Calculated properties

Compound & System & Theory & Remark & Energy of the molecule beside the bond before it reacts (relative to the free gas and the empty glass) [eV] \\
\hline
porous OSG low-k dielectric (SiCOH) with Si:CH3 = 3:2 (represented by Si27C18O45H54) & reaction Si-CH3 + H2O → Si-OH + CH4 of one molecule with one Si-CH3 bond, scission of a representative 1.84 Å bond, with 3 O and 1 C around the attacked silicon and 3 H and 1 Si around the leaving carbon, whose other bonds lie 110°, 111° and 111° from it & r²SCAN+rVV10 & not checked against measurements; the glass is a bond-switching model & -0.48 \\
Si36N22C28H54 model of a-SiCN:H at 39 at% H & reaction Si-N + CH3OH → Si-OCH3 + H-N of one molecule with one Si-N bond, one typical reaction site, bond length 1.76 Å, first shell of the attacked Si: 4 N, of the leaving N: 1 H and 2 Si at 112° and 113° to the bond & r²SCAN on r²SCAN+rVV10 geometries & not checked against measurements; the glass is a bond-switching model & -0.32 \\